1. amorphous InGaZnO4, O atom (neighbours Ga at 1.85 Å (which has 4 O), Ga at 1.89 Å (4 O), In at 2.03 Å (4 O); 2.65 Å from the defect) at an O vacancy (charge +1; the missing O was bonded to 1 In and 2 Ga; nearest metals Ga at 2.2 Å, In at 2.3 Å, Ga at 2.9 Å, In at 2.9 Å and Zn at 3.6 Å): HSE06 on r2SCAN geometries (remark: not checked against measurements; a learned potential made the glass; this form is never the stable one in HSE06) isotropic hyperfine interaction constant of the ¹⁷O nucleus -86.0 MHz, ¹⁷O hyperfine tensor eigenvalue closest to zero -76.0 MHz, oxygen-17 principal hyperfine parameter A of intermediate magnitude -76.0 MHz, largest-magnitude principal component of the oxygen-17 hyperfine interaction -107 MHz